Simulation summary

* hydrogen interstitial (H_i) in low-density amorphous InGaZnO4, density 5.24 g/cc, 168-atom sample no. 8: HSE06 (relaxed in HSE06) (remark: a learned potential made the glass; not checked against measurements; the RPA puts such levels lower in energy) (+1/-1) transition level below the conduction band minimum (most stable site for each charge state, hydride only for charge -1) -0.79 eV, +1/-1 transition level depth below the conduction band edge, from the global-minimum site of each charge state -0.58 eV
* (O2)_i in amorphous In–Ga–Zn–O (In:Ga:Zn = 3:1:1), at a site beside a void where it rests at charge 0 as a triplet O2 molecule, with O bonded to no metal, and O bonded to no metal: r²SCAN (remark: a learned potential made the glass; not checked against measurements, and a related check on crystals missed; one site in one model) transition level ε(0/-2) measured down from the CBM -0.08 eV, transition level ε(0/-1) measured down from the CBM -0.22 eV, transition level ε(-1/-2) measured down from the CBM 0.05 eV
* N on O's site in amorphous In-Ga-Zn oxide (In:Ga:Zn = 2:1:1), at an O site originally bonded to Ga at 1.86 Å, Ga at 1.88 Å, Zn at 2.10 Å, In at 2.14 Å: HSE06 (relaxed in HSE06) (remark: a learned potential made the glass; not checked against measurements, and a related check on crystals missed; the RPA puts such levels lower in energy; one site in one model) transition level ε(+1/-1) measured down from the CBM 0.96 eV
* oxygen interstitial defect in amorphous In-Ga-Zn oxide of metal composition In:Ga:Zn = 1:3:2, at a site where it rests at charge 0 as a peroxide ion, with O bonded to Zn at 2.06 Å, In at 2.16 Å, Zn at 2.17 Å, and O bonded to Zn at 1.94 Å, Zn at 1.99 Å: HISS (remark: a learned potential made the glass; not checked against measurements, and a related check on crystals missed; a single hole may be bound too weakly; one site in one model) transition level ε(0/-1) measured down from the CBM 1.49 eV, transition level ε(-1/-2) measured down from the CBM 1.89 eV, acceptor ionization energy (0/-1) 2.20 eV, transition level ε(-1/-2) measured from the VBM 1.79 eV